With GGA-PBEsol, we obtain for Cd5S4Se in R3m (+0.5% biaxial strain in the (0001) plane) a m_h* (harmonic average over directions) of 0.290 m_e, an energy relative to the unstrained structure of 0.250 meV per atom and an average in-plane stress (σ_xx + σ_yy)/2 (tensile > 0) of 0.481 GPa.

With r²SCAN+rVV10, we obtain for Sb4S3Te3 in Cm a m_h* (harmonic average over directions) of 0.353 m_e.

Calculations on rhombohedral TiSrF6 in R-3m with r²SCAN yield a m_h* (harmonic average over directions) of 2.795 m_e.

Calculations on rhombohedral Zn4Hg3Te7 in R3m (ordered R3m structure with 43% unlike-atom pairs) with r²SCAN yield a m_h* (harmonic average over directions) of 0.119 m_e.

Calculations on Na2BaSrB2O6 in Cm with GGA-PBEsol (remark: doubtful) yield a m_h* (harmonic average over directions) of 2.267 m_e.

With TASK, we obtain for rhombohedral Mg2BaAs2O8 in R-3 a m_h* (harmonic average over directions) of 2.146 m_e.

With HSE06+D3, we obtain for LaFCl2 in R3m (+0.5% uniaxial strain along [1-100]) a m_h* (harmonic average over directions) of 1.229 m_e, an energy relative to the unstrained structure of 0.154 meV per atom and a uniaxial tensile stress (negative in compression) of 0.378 GPa.

Calculations on rhombohedral YAgS2 in R3m with TASK yield a m_h* (harmonic average over directions) of 0.732 m_e and a median of the energy distribution of optical transitions of 6.890 eV.

With MS0, we obtain for tetragonal NiCs2BrCl5 in I4mm ((001) in-plane biaxial strain of -1.2%) (remark: doubtful) a m_h* (harmonic average over directions) of 2.052 m_e.

Calculations on trigonal Ba2SrTe3 in P-3m1 (at the lattice parameters of SrPb2Te3) with GGA-PBEsol yield a m_h* (harmonic average over directions) of 0.308 m_e.

Calculations on rhombohedral BiAt3 in R-3 with vdW-DF2 (remark: doubtful) yield a m_h* (harmonic average over directions) of 1.605 m_e.

Calculations on monoclinic N in C2/m (at 1.5 GPa) with HLE16 (remark: doubtful) yield a m_h* (harmonic average over directions) of 5.318 m_e.

Calculations on titanite-type CaGe2O5 in C2/c ((100) plane strained biaxially by +2.4%, remaining dimensions unchanged) with r²SCAN (remark: doubtful) yield a m_h* (harmonic average over directions) of 2.933 m_e.

With r²SCAN+D3(BJ), we obtain for tetragonal XeF2 in I4/mmm (uniaxial strain ε = +1.5% along [001]) a m_h* (harmonic average over directions) of 1.531 m_e.

With r²SCAN, we obtain for orthorhombic Zn3MgSTe3 in Amm2 (uniaxial strain ε = -2% along [100]) a m_h* (harmonic average over directions) of 0.305 m_e, an energy relative to the unstrained structure of 2.304 meV per atom and a uniaxial tensile stress (negative in compression) of -1.312 GPa.

Calculations on α-SnSe in Pnma (shear strain of +3.38% between the [010] and [001] directions) with vdW-DF2 yield a m_h* (harmonic average over directions) of 0.349 m_e. As measured, unstrained SnSe (orthorhombic, Pnma) has a hole mass of 0.15 m_e (density-of-states).

With GGA-PBEsol, we obtain for monoclinic Cd3PbS4 in Cc a m_h* (harmonic average over directions) of 0.890 m_e and a ΔE vs. Pm order of -10.70 meV per atom.

With GGA-PBEsol, we obtain for tetragonal GaAlAg2Se4 in I-4 ((001) in-plane biaxial strain of +0.8%) a m_h* (harmonic average over directions) of 0.220 m_e, an energy relative to the unstrained structure of 0.505 meV per atom and an average in-plane stress (σ_xx + σ_yy)/2 (tensile > 0) of 0.433 GPa.

Calculations on MgZn4O5 in Immm (+2% biaxial strain in the (001) plane) with GGA-PBEsol (remark: doubtful) yield a m_h* (harmonic average over directions) of 0.875 m_e.

With GGA-PBEsol, we obtain for triclinic Ge4RuP4 in P1 (-2.25% [100] uniaxial strain, lateral dimensions fixed) a m_h* (harmonic average over directions) of 0.564 m_e, an energy relative to the unstrained structure of 5.685 meV per atom and a uniaxial tensile stress (negative in compression) of -4.410 GPa.

Calculations on monoclinic ScInGe2O7 in C2 with GGA-PBEsol yield a m_h* (harmonic average over directions) of 1.494 m_e, a shear modulus (VRH average) of 48.85 GPa, an E_VRH of 131.7 GPa, a Poisson's ratio (Voigt–Reuss–Hill average) of 0.348 and a polycrystalline longitudinal sound velocity of 6.507 km s⁻¹.

With r²SCAN, we obtain for trigonal Ti3Sr2BaO9 in P-3m1 (uniaxial strain ε = +1.6% along [11-20]) (remark: doubtful: the result may have an error that comes from the set-up or the analysis) a m_h* (harmonic average over directions) of 1.235 m_e.

With r²SCAN+D3(BJ), we obtain for Ga3Se2S in P3m1 a m_h* (harmonic average over directions) of 0.370 m_e.

With GGA-PBEsol, we obtain for tetragonal Cd5SeTe4 in I-4 (shear strain of +2.25% between the [110] and [001] directions) a m_h* (harmonic average over directions) of 0.150 m_e, an energy relative to the unstrained structure of 1.060 meV per atom and a shear stress τ of 0.454 GPa.